Computed values

clean Mo(110), surface Mo atom (bonded to 10 Mo, and to O of the adsorbate; level with the adsorbate-free surface's top heavy atom; one of 2 alike) beside intact adsorbed hexafluoroacetylacetone (enol), adsorption density 0.89 nm⁻² by RPBE ΔSCF on r²SCAN+rVV10 geometries (remark: its lab check passed, but had no case like this) => Mo 3d5/2 binding energy (referenced to the Fermi level, calibrated to one measured line) 227.72 eV, Mo 3d5/2 binding energy shift relative to the substrate peak -0.18 eV